First-principles data

| Formula | Symmetry | Functional | Elastic constant C13 [GPa] | Elastic constant C33 [GPa] | Elastic constant C44 [GPa] | Poisson's ratio (Hill average) | Longitudinal speed of sound in a polycrystal [km/s] | Transverse speed of sound in a polycrystal [km/s] |
|---|---|---|---|---|---|---|---|---|
| Rb2CaF2I2 | I4/mmm | DFT-PBEsol | 5.73 | 26.31 | 8.04 | 0.236 | 2.994 | 1.760 |